Simulation summary

When Sr2La8Si5CO26 (100) (P1, triclinic) is calculated with r²SCAN (remark: may be polar), the specific surface energy is 1.70 J m⁻².
We ran band alignment in G0W0 (on r²SCAN's bands) on the (110) surface of brownmillerite Sr2In2O5 (Ima2) and found that its G0W0 ionization potential is 5.04 eV and its E_vac − E_CBM (G_0W_0) is 2.17 eV.
When Ti3SiN2 (P6_3/mmc, hexagonal) is calculated with GGA-PBEsol, the net spin moment is 0.00 μB per atom.
We ran r²SCAN on the (210) surface of CaMgPb (Pnma) and found that its E_vac − E_VBM is 3.99 eV.
When SrAg2SnSe4 (I222) is calculated with HSE, the computed smallest direct band-gap energy Eg,dir is 1.02 eV and the computed Eg (with SOC) is 0.61 eV.
We ran r²SCAN on a (001)-oriented surface of Ni4Al intermetallic (P4/mmm, tetragonal) and found that its specific surface energy is 2.34 J m⁻².
When Zr5GeSb3 (P6_3/mcm, hexagonal) is calculated with r²SCAN+rVV10, the net spin moment is 0.00 μB per atom.
We ran r²SCAN on a neutral C vacancy in Ta5NbC6 (C2/m) (C-rich) and found that its formation enthalpy is 0.45 eV.